Simulation summary

Crystal; Symmetry; Case; Functional; Average distance between the defect Al atom and 3 neighboring O atoms [Å]; Length of the shortest O–Al bond at the defect center [Å]; net spin magnetic moment [μB]
cubic Y2O3; Ia-3; Al on Y's site next to interstitial O, charge -2, C1 symmetry; r2SCAN; 1.779; 1.747; 0